Simulation summary

| formula | case | functional | remark | ¹⁷O C_Q [MHz] | quadrupolar asymmetry |
|---|---|---|---|---|---|
| InGaZnO₄ in a low-density amorphous state at 5.53 g/cm³ | O atom (bonded to 1 In, 1 Ga and 2 Zn at 1.88 to 2.37 Å), defect-free, quenched sample 3 | r²SCAN | such values missed their lab check; a learned potential made the glass; the sign means little, as η is near 1 | -3.86 | 0.97 |